dissociation of adsorbed SiHI$_3$ into SiI$_3$* and H* on Si-terminated Mo$_5$Si$_3$(110) by r2SCAN+rVV10//rev-vdW-DF2 (remark: the same calculation in rev-vdW-DF2 missed its lab check; it probably has a faster way to split; DFT didn't follow the whole path) -> activation barrier from the adsorbed reactant 0.43 eV, energy of the transition state relative to the gas-phase reactant -0.47 eV
Ta4N5 (I4/m), Cd on N's site, the lowest of the inequivalent sites by PBEsol on r2SCAN geometries (remark: not checked against measurements) -> solution energy (against bulk Cd and N2) 5.49 eV
bixbyite indium oxide (Ia$\bar{3}$, cubic), Mo$_{In}$–v$_{In}$ complex, In sites with 6 O ligands, mean bond length 2.19 Å, and 6 O ligands, mean bond length 2.19 Å, net spin moment 1 μB when the charge is +3 and 0 μB when it is +2 by HSE (remark: one charge is never the lowest (negative U)) -> mass-weighted displacement ΔQ between the charge states (+3/+2) 3.49 amu^½ Å, largest displacement of an atom between the charge states (+3/+2) 0.14 Å
β-gallium oxide, O$_{i}$, N↑ − N↓ equivalent to 0 μB at q = 0 and 1 μB at q = -1, higher-lying local minimum at q = 0 by DD-r2SCAN (remark: a lower electronic state was found; one charge is never the lowest (negative U); one vibration describes it poorly; from an extrapolated curve; such barriers missed their lab check, and real ones can be far lower) -> Marcus capture barrier (electron capture at charge 0) 0.42 eV
Si$_2$Cl$_6$* → SiCl$_2$SiCl$_3$* + Cl* step on Co/Si-terminated CoSi(100) carrying 2.6 preadsorbed N,N'-dimethylacetamidinate (Me-amd) ligands per nm², 1.56 nm² cell, Me-amd: N,N'-dimethylacetamidinate by harmonic transition-state theory on RPBE//rev-vdW-DF2 (remark: the saddle has no imaginary mode on a rigid slab; may be too fast, as any rise to the separated fragments isn't counted) -> log10 of the reaction probability per collision from the gas (300 °C, if the layer doesn't block it) -25.4
(111)-oriented silicon with hydrogen surface termination outside the reaction site, band of the bend of SiH bonded to two Cl and Si (2 modes per cell) at the reacting site after the step SiHCl3(g) → SiHCl2* + Cl* (at two neighbouring top atoms (bare Si and bare Si)), lateral cell size 1.2 nm² by r2SCAN+rVV10 (remark: the product may have lower forms) -> harmonic wavenumber (intensity-weighted mean) 770 cm-1, harmonic wavenumber with D in place of H 586 cm-1
amorphous oxide of Ga and Zn in the atomic ratio 5:1, Ga atom (bonded to 4 O; 3.28 Å from the defect) at an O vacancy (charge 0; the missing O was bonded to 2 Ga and 1 Zn; nearest metals Ga at 1.2 Å, Ga at 1.6 Å, Zn at 2.5 Å, Ga at 3.1 Å and Ga at 3.3 Å) by LAK on r2SCAN geometries (remark: such values missed their lab check; a learned potential made the glass) -> quadrupole coupling C_Q of ⁷¹Ga 17.0 MHz
2H-aluminum nitride, Si$_{Al}$–v$_{N}$ complex, charge -1, spin 1/2, about Cs symmetry, nucleus: N with 4 Al at 1.88 to 2.00 Å, 2.0 Å from the atom with the most spin, mean of 2 alike by DD-PBE0 on HSE06 geometries -> isotropic ¹⁴N hyperfine coupling a 18.1 MHz, axial ¹⁴N hyperfine coupling b (A∥ = a + 2b) 1.38 MHz, quadrupole coupling eQVzz/h of ¹⁴N 0.51 MHz, net spin on the atom (in its Voronoi cell) 0.035 electrons